Calculations on an interstitial O2 molecule in amorphous InGaZnO4 (cooled at 270 K/ps) with HISS (remark: a learned potential made the glass; not checked against measurements, and a related check on crystals missed) yield a SD of ε(0/-2) over sites next to voids of 0.24 eV, a SD of ε(0/-1) over sites next to voids of 0.27 eV and a SD of ε(-1/-2) over sites next to voids of 0.34 eV.